DFT results

intermetallic Ba5In [P4/mmm] (+2.4% biaxial strain in the (100) plane) was studied in hybrid DFT (HSE06), where its average volume per atom equals 61 Å3/atom.

Mg3NSb [Pm-3m] was studied in hybrid DFT (HSE06), where its average volume per atom equals 16 Å3/atom.